intermetallic MnNi5Fe2 (I4/mmm, No. 139), -1% biaxial strain in the (001) plane | r²SCAN | net magnetic moment μ: 1.54 μB per atom
intermetallic Re13Fe3 (Amm2, No. 38), on the lattice of Mn13Fe3 | GGA-PBEsol | ⟨d_NN⟩: 2.391 angstrom | average nearest-neighbor distance at the 12-coordinate Re site: 2.467 angstrom
intermetallic Ti5Co6Ni (Immm, No. 71), at 4.5 GPa | MS-PBEl | N(E) within ~0.4 eV of E_F: 0.724 states/eV per atom
Ga2 Se4 Te1 (I4/m, No. 87) | PET-MAD-S 1.6 (machine-learned potential) | V/N: 26.9 Å^3/atom
NaSeO4 (P-1) | r²SCAN | electron band mass: 1.04 m₀
Sb1 Sc3 Se2 Te4 (Pm, No. 6) | HSE06+D3 | energy at which optical absorption first reaches 10 per micrometre: 2.262 eV | 589 nm reflectivity: 36.30 % | refractive index at a wavelength of 589 nm: 4.026 | refractive index at a wavelength of 193 nm: 1.425 | k at 193 nm: 1.768
intermetallic PtCo3Al4 (Im-3m, No. 229) | r²SCAN | N(E) within ~0.2 eV of E_F: 0.318 states/eV per atom | spin polarization near the Fermi level: 35.28 % | G_Hill: 100.2 GPa | aggregate Young's modulus Y (VRH): 253.4 GPa | elastic tensor component C11: 261.0 GPa | elastic tensor component C12: 138.1 GPa
gallium vanadate (Cmcm, No. 63), +1.5% uniaxial strain along [100] | HSE06+BSE | ground-state direct-exciton binding energy: 1.101 eV | E_opt (first bright exciton): 3.929 eV | refractive index at 589 nm including excitonic effects: 2.156
PbZn2S3 (lead zinc sulfide) (P3m1, No. 156) | MACE-MPA-0 (machine-learned potential) | elastic tensor component C11: 69.70 GPa | elastic tensor component C12: 40.80 GPa | elastic tensor component C13: 24.83 GPa | elastic tensor component C33: 96.48 GPa | elastic tensor component C44: -19.32 GPa
Be2CdZnSe4 (beryllium cadmium zinc selenide) (I-42m, No. 121) | GGA-PBEsol | V/N: 20.7 Å^3/atom
Ge1 Pt4 Si2 Sn1 Sr2 (P-4m2, No. 115), at 16 GPa | optB88-vdW | calculated band-gap energy: 0.00 eV
Ba1 H1 N1 Sr1 (P63mc, No. 186) | r²SCAN | calculated band-gap energy: 1.86 eV
Ni5PdGe3 (nickel palladium germanide) (Amm2, No. 38) | HISS (remark: doubtful: it relaxed to a cell whose proportions differ from the given one's by over 8%) | calculated band-gap energy: 0.00 eV
Ga1 Ni2 O6 Sb1 (R3, No. 146) | LDA | V/N: 10.0 Å^3/atom
K2MnCl4Br2 (I4/mmm), +2.4% uniaxial strain along [001] | LDA | net magnetic moment μ: 0.33 μB per atom
CaNiSi2 (calcium nickel silicide) (Cmmm, No. 65) | GGA-PBEsol | transverse wave speed c_T in a polycrystalline solid: 4.191 km s⁻¹ | elastic Debye temperature θ_D: 543.8 K
BaPdO3 (P63/mmc) | WC | V/N: 14.6 Å^3/atom
P1 Sc5 Te4 (Immm, No. 71) | HSE | V/N: 23.8 Å^3/atom
intermetallic BaSr4La (Amm2, No. 38) | HSE | formation energy: 0.11 eV/atom
WSSe (Pm) | PET-OMat-S (machine-learned potential) (remark: doubtful: it includes the strain energy of another functional's geometry) | formation energy: -0.67 eV/atom
Rb3FeO4 (rubidium iron oxide) (I4/mmm, No. 139), on the lattice of K3FeO4 | HSE | average distance from the Rb site to its first coordination shell: 2.856 angstrom
Au5Sn (R32), +4.5% shear strain between [0001] and [1-100] | r²SCAN (remark: doubtful) | strain energy E_s: 3.386 meV atom⁻¹
intermetallic Rh2Ir4In7Sn (Pm, No. 6) | HSE | V/N: 20.4 Å^3/atom
molybdenum sesquisulfide (P21/m, No. 11), +1.5% uniaxial strain along [010], other dimensions held | GGA-PBEsol | N(E) within ~0.2 eV of E_F: 0.436 states/eV per atom | strain energy E_s: 2.609 meV atom⁻¹ | uniaxial stress (tension positive): 3.686 GPa